formula  symmetry  functional  θD^el [K]
YTi3B8  P6/mmm  PET-OMAD-S (machine-learned potential)  1031